Computed values

formula	system	method	result
H$_2$O on clean ZrN(100)	molecularly adsorbed at 0.73 per nm²	vdW-DF2	shortest O-Zr bond length between adsorbate and surface 2.46 Å
CO2 adsorbed on Si-terminated ZrSi2(021) (axes c < a < b)	-	rev-vdW-DF2	minimum adsorbate–surface O–Zr distance 2.22 Å; minimum adsorbate–surface C–Si distance 1.96 Å; minimum adsorbate–surface C–Zr distance 2.66 Å; O-C bond length of the adsorbed species 1.28 Å